Mg2Cd2Hg2Te3S3 in C2
functional: PET-MAD-S 1.6 (machine-learned potential)
K_0: 45 GPa

In₂SnGeSe₄ in P2/m, no. 10
functional: r2SCAN meta-GGA
K_0: 57 GPa